First-principles data

With r²SCAN, we obtain for the P21/c monoclinic phase of ZrO2 with Sn dopants occupying 25% of cation sites (stress-free, one quasi-random Zr24Sn8O64 cell) (remark: not checked against measurements) a shortest edge length of the pseudo-cubic unit cell of 5.123 Å, an intermediate pseudocubic lattice constant of 5.161 Å and a longest pseudocubic lattice parameter of 5.424 Å. With r²SCAN, we obtain for the noncentrosymmetric orthorhombic Pca2₁ polymorph of HfO2 (clamped to the polar phase's (111) plane at -1% biaxial strain, in its own lowest orientation) (remark: not checked against measurements) a shortest edge length of the pseudo-cubic unit cell of 5.011 Å, an intermediate pseudocubic lattice constant of 5.043 Å and a longest pseudocubic lattice parameter of 5.222 Å. With r2SCAN+rVV10, we obtain for the tetragonal (P42/nmc) phase of Hf0.5Zr0.5O2 doped with Ca on 3.12% of cation sites, with 1.56% of the O sites vacant for charge compensation (clamped to the polar phase's (001) plane at -3% biaxial strain, in its own lowest orientation, one quasi-random Zr16Hf15CaO63 cell) (remark: not checked against measurements) a shortest edge length of the pseudo-cubic unit cell of 4.894 Å, an intermediate pseudocubic lattice constant of 5.095 Å and a longest pseudocubic lattice parameter of 5.227 Å. Calculations on ZrO2 (Pca2₁) doped with Ce at 6.25% of the cation sublattice (clamped to the polar phase's (001) plane at +1% biaxial strain, in its own lowest orientation, one quasi-random Zr30Ce2O64 cell) with GGA-PBEsol (remark: not checked against measurements) yield a shortest edge length of the pseudo-cubic unit cell of 5.047 Å, an intermediate pseudocubic lattice constant of 5.128 Å and a longest pseudocubic lattice parameter of 5.326 Å. Calculations on tetragonal (P42/nmc) Hf0.5Zr0.5O2 with N on 1.56% of the anion sites and F on 1.56% of the anion sites (stress-free, one quasi-random Hf16Zr16O62NF cell) with DFT-LDA (remark: not checked against measurements) yield a shortest edge length of the pseudo-cubic unit cell of 5.023 Å, an intermediate pseudocubic lattice constant of 5.024 Å and a longest pseudocubic lattice parameter of 5.111 Å. Calculations on Lu-Ta co-doped m-HfO2 (P21/c), 12.5 cat% Lu and 12.5 cat% Ta (stress-free, one quasi-random Hf24Lu4Ta4O64 cell) with r2SCAN+rVV10 (remark: not checked against measurements) yield a shortest edge length of the pseudo-cubic unit cell of 5.093 Å, an intermediate pseudocubic lattice constant of 5.195 Å and a longest pseudocubic lattice parameter of 5.255 Å. Calculations on tetragonal P42/nmc ZrO2 with Y and Nb substituting 6.25% and 6.25% of the cations, respectively (stress-free, one quasi-random Zr28Y2Nb2O64 cell) with r²SCAN (remark: not checked against measurements) yield a shortest edge length of the pseudo-cubic unit cell of 5.100 Å, an intermediate pseudocubic lattice constant of 5.112 Å and a longest pseudocubic lattice parameter of 5.231 Å. Calculations on antipolar Pbca-Hf0.5Zr0.5O2 with 6.25% of the host cations replaced by gadolinium and 1.56% of the oxygen sites left vacant to compensate (clamped to the polar phase's (001) plane at -2% biaxial strain, in its own lowest orientation, one quasi-random Hf15Zr15Gd2O63 cell) with r2SCAN+rVV10 (remark: not checked against measurements) yield a shortest edge length of the pseudo-cubic unit cell of 4.957 Å, an intermediate pseudocubic lattice constant of 5.163 Å and a longest pseudocubic lattice parameter of 5.268 Å. Calculations on the tetragonal (P42/nmc) phase of ZrO2 doped with Ga on 6.25% of cation sites, with 1.56% of the O sites vacant for charge compensation (clamped to the polar phase's (111) plane at -1% biaxial strain, in its own lowest orientation, one quasi-random Zr30Ga2O63 cell) with r²SCAN (remark: not checked against measurements) yield a shortest edge length of the pseudo-cubic unit cell of 5.075 Å, an intermediate pseudocubic lattice constant of 5.082 Å and a longest pseudocubic lattice parameter of 5.234 Å. With DFT-LDA, we obtain for lanthanum–scandium co-doped tetragonal Hf0.5Zr0.5O2 (P42/nmc), on 6.25% and 6.25% of cation sites respectively, with 3.12% of O sites vacant as compensation (stress-free, one quasi-random Hf14Zr14La2Sc2O62 cell) (remark: not checked against measurements) a shortest edge length of the pseudo-cubic unit cell of 5.067 Å, an intermediate pseudocubic lattice constant of 5.068 Å and a longest pseudocubic lattice parameter of 5.091 Å. With r²SCAN, we obtain for Si:HfO2 (monoclinic P21/c, 12.5% cation substitution, dopants clustered on adjacent sites) (stress-free, Hf28Si4O64 cell) (remark: not checked against measurements; the monoclinic phase is strongly distorted) a shortest edge length of the pseudo-cubic unit cell of 5.023 Å, an intermediate pseudocubic lattice constant of 5.069 Å and a longest pseudocubic lattice parameter of 5.338 Å. Calculations on Ba-doped monoclinic ZrO2 (P21/c) with Ba on 3.12% of cation sites and charge-compensating vacancies on 1.56% of O sites (clamped to the polar phase's (001) plane at 0% biaxial strain, in its own lowest orientation, one quasi-random Zr31BaO63 cell) with GGA-PBEsol (remark: not checked against measurements) yield a shortest edge length of the pseudo-cubic unit cell of 5.052 Å, an intermediate pseudocubic lattice constant of 5.276 Å and a longest pseudocubic lattice parameter of 5.293 Å. With r2SCAN+rVV10, we obtain for La-doped monoclinic HfO2 (P21/c) with La on 6.25% of cation sites and charge-compensating vacancies on 1.56% of O sites (clamped to the polar phase's (001) plane at -3% biaxial strain, in its own lowest orientation, one quasi-random Hf30La2O63 cell) (remark: not checked against measurements) a shortest edge length of the pseudo-cubic unit cell of 4.892 Å, an intermediate pseudocubic lattice constant of 5.106 Å and a longest pseudocubic lattice parameter of 5.384 Å. Calculations on ZrO2 (Pca2₁) doped with Ti at 6.25% of the cation sublattice (clamped to the polar phase's (001) plane at -3% biaxial strain, in its own lowest orientation, one quasi-random Zr30Ti2O64 cell) with DFT-LDA (remark: not checked against measurements) yield a shortest edge length of the pseudo-cubic unit cell of 4.845 Å, an intermediate pseudocubic lattice constant of 5.045 Å and a longest pseudocubic lattice parameter of 5.255 Å. With DFT-LDA, we obtain for polar orthorhombic (Pca21) Hf0.5Zr0.5O2 with Ga on 6.25% of the cation sites and compensating vacancies on 1.56% of the O sites (clamped to the polar phase's (001) plane at 0% biaxial strain, in its own lowest orientation, one quasi-random Hf15Zr15Ga2O63 cell) (remark: not checked against measurements) a shortest edge length of the pseudo-cubic unit cell of 4.986 Å, an intermediate pseudocubic lattice constant of 5.012 Å and a longest pseudocubic lattice parameter of 5.185 Å. Calculations on tetragonal P42/nmc Hf0.5Zr0.5O2 with Y and Ta substituting 6.25% and 6.25% of the cations, respectively (clamped to the polar phase's (001) plane at 0% biaxial strain, in its own lowest orientation, one quasi-random Hf14Zr14Y2Ta2O64 cell) with DFT-LDA (remark: not checked against measurements) yield a shortest edge length of the pseudo-cubic unit cell of 5.007 Å, an intermediate pseudocubic lattice constant of 5.021 Å and a longest pseudocubic lattice parameter of 5.202 Å.